Simulation summary

LAK on r²SCAN geometries gives an O atom (neighbours Ga at 1.90 Å (which has 4 O), In at 2.09 Å (5 O), In at 2.22 Å (6 O), In at 2.43 Å (6 O); 2.0 Å from the defect) at an O vacancy (charge +2; the missing O was bonded to 2 In and 1 Ga; nearest metals Ga at 1.7 Å, In at 2.1 Å, In at 2.3 Å, In at 3.2 Å and Ga at 3.3 Å) in amorphous In-Ga-Zn-O (In:Ga:Zn = 3:1:1) (remark: such values missed their lab check; a learned potential made the glass) an electric quadrupole coupling constant C_Q of the O-17 nucleus of 2.68 MHz and an EFG asymmetry parameter η of 0.43.
r²SCAN on HSE06 geometries predicts that Al on Mg's site next to a vacancy of Mg in MgO (Fm-3m) (charge +1, spin 1, about C2v symmetry, nucleus: O with 5 Mg at 2.02 to 2.06 Å, 3.05 Å from the atom with the most spin, mean of 2 alike) (remark: in a test radical the isotropic part was over 25% off the all-electron value) has an isotropic ¹⁷O HFCC of -5.92 MHz and an axial component of the ¹⁷O hyperfine tensor, (A∥ − A_iso)/2 of -3.84 MHz.